bare TiN(100), reaction MoF6 → MoF5* + F* at a full inhibitor layer of aniline (bound by aniline → C6H6N* + ½ H2; 4.5 per nm²), 1.78 nm² cell, gas at 10 Pa | transition-state theory on rev-vdW-DF2//r2SCAN+rVV10 (remark: not checked against measurements; from a constrained structure, not a true saddle; the rate leaves out the wait in a deeper state, so may be far too fast; the top may be a constrained point on the way into the layer; with estimated vibrations) | common logarithm of the rate coefficient for the reverse process (per second) at 400 °C -2.4 | lg of the reactive collision probability at the surface at 400 °C -10.8